Calculated properties

* dried amorphous SiO2 with 1.4 × 10¹⁴ free OH/cm² and strained, exposed surface Si, reaction SiH3Me → SiH2Me* + H* (opening one of the surface's Si-O bonds; SiH3Me = methylsilane), A = 1.45 nm², P = 10 Pa: transition-state theory on ωB97M-V//r2SCAN+rVV10 (remark: r2SCAN+rVV10 missed its lab check on sticking probabilities; one patch of a glass that a learned potential made; the product can fall back, so it assumes a further step that takes 1 s; the slab has a lower form) log10(r_net / s⁻¹) per site at 150 °C, competing reactions neglected 0.2, log10(r_net / s⁻¹) per site at 250 °C, competing reactions neglected 0.2, log10(r_net / s⁻¹) per site at 350 °C, competing reactions neglected 0.1, log10(r_net / s⁻¹) per site at 450 °C, competing reactions neglected -0.9
* electron-impact cracking of CF3CH2CH3 gas to CF3CH2CH2⁺ + H + 2e⁻, parent molecule: 1,1,1-trifluoropropane: ωB97M-V//ωB97X-D3(BJ) thermochemical threshold Eth(0 K) 13.03 eV
* the transition state of the gas-phase abstraction Ir(MeCp)(cod) + OH → Ir(cyclo[CH2CH2CHCHCH2CHCHCH])(MeCp) + H2O, doublet path; cod: 1,5-cyclooctadiene: ωB97X-D3(BJ) imag. freq. (abs. value) 645 cm⁻¹, Hirshfeld charge of the first reactant fragment 0.14 e, fragment spin population of reactant 1 0.31
* amorphous In-Ga-O with In:Ga = 1:2, In atom (bonded to 6 O; 2.39 Å from the defect) at an O vacancy (charge +2; the missing O was bonded to 2 In and 1 Ga; nearest metals Ga at 2.1 Å, In at 2.4 Å, In at 2.7 Å, Ga at 3.0 Å and Ga at 3.4 Å): LAK on r2SCAN geometries (remark: such values missed their lab check, which had only other elements; a learned potential made the glass) C_Q(¹¹⁵In) -190 MHz
* SiH3OH adsorbed on Si-terminated tetragonal WSi2(112): detailed balance with unit sticking on r2SCAN+rVV10//rev-vdW-DF2 (remark: the same calculation in rev-vdW-DF2 missed its lab check on binding energies) desorption rate constant at 200 °C, log10(k/s⁻¹) 9.4, desorption rate constant at 300 °C, log10(k/s⁻¹) 10.5, desorption rate constant at 400 °C, log10(k/s⁻¹) 11.3
* cubic InP (F-43m), copper at an interstitial site, in the q = +1 charge state: DFT (PBEsol) (remark: rough, as an atom is too loosely held to be harmonic) minimum principal value of the onsite force-constant tensor Φii of the copper atom 0.6 eV/Å², Cu self-force constant in the principal direction of intermediate stiffness 3.6 eV/Å², on-site IFC of Cu (stiffest axis) 3.6 eV/Å²
* Ge on Ga's site with added H near the interface of amorphous SiO2 on amorphous InGaZnO4 (model 2), 4.1 angstroms inside the InGaZnO4 (amorphous) from interface 1: hybrid DFT (HSE06) (remark: one site in one model; not checked against measurements) EB, positive when bound, relative to interstitial H 5.0 Å deep in amorphous InGaZnO4, EF = E_VBM of amorphous InGaZnO4 0.01 eV, EB, positive when bound, relative to interstitial H 5.0 Å deep in amorphous InGaZnO4, EF at the centre of the amorphous InGaZnO4 gap 0.01 eV, binding energy relative to interstitial H 5.0 Å into amorphous InGaZnO4, bound positive, Fermi level at the amorphous InGaZnO4 conduction band edge 0.01 eV
* InGaZnO4 (P2/m), chromium incorporated on the gallium sublattice, Ga and Zn ordered in rows, charge +2, spin 1/2, about Cs symmetry, nucleus: In with 6 O at 2.13 to 2.27 Å, 3.61 Å from the atom with the most spin, mean of 2 alike: DD-PBE0 on HSE06 geometries (remark: the isotropic part lacks core polarization) ¹¹⁵In isotropic hyperfine constant 17.8 MHz, b(¹¹⁵In) (A∥ = a + 2b) 2.51 MHz
* gaseous MoO(NMe2)2⁻, doublet, anion of: bis(dimethylamido)oxomolybdenum: PBE0-D3(BJ)//ωB97X-D3(BJ) quartet-state electronic energy with respect to the doublet state 0.13 eV
* amorphous silicon oxycarbide with 9% C and no H (modelled as Si42C10O64), reaction Si-C + NH3 → Si-NH2 + H-C of one molecule with one Si-C bond, at one 1.89 Å bond picked as typical, with the attacked Si bonded to 3 O and 1 C, and the leaving C to 4 Si at angles of 107°, 114° and 117° to the bond: r2SCAN+rVV10 (remark: not checked against measurements; the glass is a bond-switching model; other bonds change too) energy of the molecular precursor state relative to the gas-phase molecule plus the empty glass -0.02 eV
* silicon (space group Fd-3m) substitutionally doped with tin to 3.9×10²⁰ atoms/cm³ (0.781 atomic percent), periodically repeated neutral dopants, lattice constants fixed at the undoped r2SCAN values, no SOC: HSE06 on r2SCAN geometries (remark: this method missed its lab check) calculated Δ(EC − EV) on doping for the host-like band edges -0.023 eV
* wurtzite AlN alloyed with La at 33.3% of the cation sites, film orientation (0001), +2% biaxial strain, Al32La16N48 simulation cell, one quasi-random structure: r2SCAN+rVV10 (remark: this method missed its lab check) squared thickness-mode coupling factor k_t² 4.5 %
* In-Ga-Zn oxide (amorphous, 2:1:2 metal atomic ratio), O atom (neighbours Zn at 2.05 Å (which has 4 O), In at 2.16 Å (5 O), In at 2.28 Å (5 O), In at 2.38 Å (5 O); 2.35 Å from the defect) with the most spin in its sphere at interstitial H (charge 0; as H on metal; nearest metals Zn at 1.7 Å, In at 2.0 Å, Zn at 3.1 Å, In at 3.2 Å and Ga at 3.3 Å): LAK on r2SCAN geometries (remark: a learned potential made the glass; the structure isn't a minimum in HSE06; this form is never the stable one in HSE06) isotropic component of the ¹⁷O hyperfine tensor -41.0 MHz, principal ¹⁷O HFCC (smallest in magnitude) -9.0 MHz, intermediate-magnitude principal value of the ¹⁷O hyperfine tensor -9.0 MHz, largest-magnitude principal component of the oxygen-17 hyperfine interaction -104 MHz
* (-221) twin boundary of monoclinic HfO2: DFT (r2SCAN) (remark: not checked against measurements; may depend on the cell's size) work of separation (W_sep) 1.59 J/m^2
* the gas-phase addition MoO2Cl2 + NH3 → Mo(NH2O)(OH)Cl2: PW6B95-D3(BJ)//ωB97X-D3(BJ) (remark: not checked against measurements; spin-contaminated; part of the path wasn't followed, so the barrier may be higher) TS enthalpy at 298 K relative to separated reactants (singlet pathway, step 1 of 2) 241.4 kJ mol⁻¹
* In-Ga-Zn oxide (amorphous, 1:4:1 metal atomic ratio), 10 non-hydroxyl O atoms (those within 4 Å of the defect) at interstitial H (charge +1; as a hydroxyl; nearest metals Ga at 2.5 Å, In at 2.7 Å, Ga at 2.8 Å, In at 3.1 Å and Ga at 3.2 Å): DFT (r2SCAN) (remark: not checked against measurements; a learned potential made the glass; without the cell's charged background, about 0.2 eV higher per unit of positive charge) mean O 1s ΔBE (initial state, same atoms, defective minus defect-free) 0.19 eV
* gas-phase dissociative ionization e⁻ + WF5(NHtBu) → WF4(NHtBu) + F⁺ + 2 e⁻: r2SCAN-D4//ωB97X-D3(BJ) (remark: not checked against measurements) thermochemical threshold Eth(0 K) 22.24 eV
* Al3Sc (Pm-3m), diffusion of interstitial iodine, at rest I takes a site of Al and pushes that atom out, under 1 bar each of HI and H2, as if the solution stayed dilute and no compound formed: r2SCAN+rVV10 + harmonic transition-state theory on rescaled r2SCAN geometries and vibrations (remark: not checked against measurements; the small cell strains the interstitial, raising its energy; the small cell strains the saddle, raising its energy) log10 P (permeability in atoms/m/s, T = 100 °C) -75.1, log10 P (permeability in atoms/m/s, T = 400 °C) -34.0, log10 P (permeability in atoms/m/s, T = 800 °C) -14.9
* Gd,F-codoped t-Hf0.5Zr0.5O2 (P42/nmc) with 6.25% Gd on the cation sublattice and 3.12% F on the anion sublattice, fully relaxed, single Hf15Zr15Gd2O62F2 SQS: DFT (LDA) (remark: not checked against measurements) shortest axis of the pseudocubic unit cell 5.042 angstrom, intermediate-length cell edge in the pseudocubic setting 5.055 angstrom, longest edge of the pseudocubic cell 5.123 angstrom
* decomposition of surface-bound Rh(PF3) to Rh* and PF3* on Al/Rh-terminated RhAl (110): harmonic transition-state theory on optB88-vdW//rev-vdW-DF2 (remark: the same calculation in rev-vdW-DF2 missed its lab check on barriers) log10(k1/s⁻¹), forward step, T = 200 °C 1.3, log10(k1/s⁻¹), forward step, T = 300 °C 3.2, log10(k1/s⁻¹), forward step, T = 400 °C 4.6, log10 kb (s⁻¹ per site, unit coverages) at 300 °C 4.0
* gaseous SiCl3(OtBu), name: (tert-butoxy)trichlorosilane: PBE0-D3(BJ)//ωB97X-D3(BJ) (remark: not checked against measurements) first vertical ionization energy 10.36 eV, IE_ad 9.72 eV, adiabatic EA 0.36 eV, vertical detachment energy of the anion 2.57 eV
* a-Si3N4 with 4.3 NH2/nm² and 4.3 NH/nm², Ta atom (bonded to 5 Cl, and to N of the surface) of intact adsorbed TaCl5, adsorbate coverage of 0.86 per nm²: HSE06 ΔSCF on r2SCAN+rVV10 geometries (remark: its lab check passed, but had no case like this; one small patch, and a learned potential made the glass; the surface is metastable, as it has a lower form; its calibration, in a metal, may not carry over; a bond of the surface opens; less sure, as electrons probably drifted into a level that the hole pulls down; less sure for a transition metal in a compound) Ta 4f7/2 BE (vs. E_vac of the adsorbate-free surface, one-point calibration to experiment) 30.46 eV
* polar tetragonal (P4mm) PbTiO3(001) slab between the (001) faces of two short-circuited platinum electrodes, 9 cation planes thick, ending in PbO, fcc Pt strained to fit the film, abrupt single-domain model: r2SCAN+rVV10 (remark: the same calculation in HSE06 missed its lab check; the film is so thin that its interfaces distort its middle) φBn at the interface where P points from the electrode into the film 1.25 eV, electron Schottky barrier height with polarization pointing toward the interface 0.99 eV, Schottky barrier for holes ΦBp (P away from the contact) 0.77 eV, φBp at the interface where P points from the film into the electrode 1.03 eV
* aqueous Si(OSiH3)3-OSiH3 + F⁻ reaction (Si–O cleavage, SiO2 cluster model), 3 added explicit waters, c(etchant) = 1 mol/L, along the associative path: r2SCAN-D4/SMD//B3LYP-D4 (remark: this method missed its lab check) largest free energy barrier at 25 °C measured from the reactants or any preceding minimum 74.1 kJ mol⁻¹, decadic logarithm of the Eyring–Polanyi rate per bond in s⁻¹ at 25 °C with etchant at 1 mol dm⁻³ -0.2
* the aqueous cleavage of the Si-N bond of Si(NH2)3-N(CH3)SiH3 (a cluster model of SiCN) by OH⁻, 3 further explicit waters, etchant at 1 mol/L, associative path: PBE0-D3(BJ)/SMD//B3LYP-D4 (remark: this method missed its lab check; the change with temperature is unreliable; ωB97M-V's Si-N barriers are far below those from measured etch rates) decadic logarithm of the Eyring–Polanyi rate per bond in s⁻¹ at 80 °C with etchant at 1 mol dm⁻³ 1.2
* gaseous SiEt2Cl, name: chlorodiethylsilicon: r2SCAN-D4//ωB97X-D3(BJ) (remark: not checked against measurements) first vertical ionization energy 7.66 eV, IE_ad 6.61 eV, electron affinity at the fixed neutral geometry 0.63 eV, vertical detachment energy of the anion 2.03 eV
* W5Si3 (I4/mcm), 0.2 at.% excess W: RPBE + dilute-defect thermodynamics (remark: the same calculation in r2SCAN missed its lab check on diffusion in compounds; a lower path may exist) Q_eff for basal-plane diffusion via Si vacancies at 300 °C, E_f + Em 5.69 eV, total effective activation energy Q for diffusion perpendicular to the c axis by the Si antisite/vacancy defect pair at 300 °C, sum of formation and migration terms 6.52 eV, total effective activation energy Q for diffusion perpendicular to the c axis by the W antisite/vacancy defect pair at 300 °C, sum of formation and migration terms 5.23 eV, effective activation energy for W interstitial-mediated diffusion in the basal plane at 300 °C (formation + migration) 6.54 eV
* gas-phase dissociative ionization e⁻ + PH2(OiPr) → PH2 + OiPr⁺ (rearranged) + 2 e⁻: r2SCAN-D4//ωB97X-D3(BJ) (remark: not checked against measurements) thermochemical threshold Eth(0 K) 8.79 eV
* YSi (Cmcm), 0.2 at.% excess Y: PBEsol + transition-state theory with r2SCAN vibrations (remark: the same calculation in r2SCAN missed its lab check on diffusion in compounds; a lower path may exist) activation energy for net-transport (not tracer) diffusion of Y along the a axis at 300 °C 3.64 eV, log₁₀(Da / cm² s⁻¹) for net Y transport at 100 °C (non-tracer) -51.7, log₁₀(Da / cm² s⁻¹) for net Y transport at 300 °C (non-tracer) -34.6, log₁₀(Da / cm² s⁻¹) for net Y transport at 400 °C (non-tracer) -29.8
* an isolated pair of neutral Be and C atoms, lowest electronic state found, spin-unrestricted: scalar-relativistic r2SCAN net number of unpaired spins at a separation of 1.2 Å 2, net number of unpaired spins at a separation of 1.3 Å 4, net number of unpaired spins at a separation of 1.4 Å 4
* gas-phase ion-pair formation e⁻ + AcOEt → OAc⁻ + C2H5⁺ + e⁻, parent molecule: ethyl acetate: r2SCAN-D4//ωB97X-D3(BJ) (remark: not checked against measurements) thermochemical threshold Eth(0 K) 8.67 eV
* amorphous Ga-Zn-O with Ga:Zn = 1:1, Ga atom (bonded to 4 O; 3.27 Å from the defect) at an O vacancy holding one H (charge -1; as H on metal; the missing O was bonded to 2 Ga and 1 Zn; nearest metals Ga at 1.9 Å, Zn at 1.9 Å, Ga at 2.4 Å, Zn at 3.2 Å and Ga at 3.3 Å): LAK on r2SCAN geometries (remark: such values missed their lab check; a learned potential made the glass; metals trap two of the electrons, and in HSE06 such forms are almost never as stable as charge +1) ⁷¹Ga quadrupolar coupling constant C_Q 13.5 MHz